Calculated properties

Ho$_3$Co$_4$P$_4$ (Immm, #71); GGA-PBE; lattice constant a: 3.842 Å; lattice constant b: 6.599 Å; lattice constant c: 12.74 Å
MgNi$_2$Si (P6$_3$/mmc, #194); GGA-PBEsol; density of states within about 0.2 eV of the Fermi level: 0.534 states/eV per atom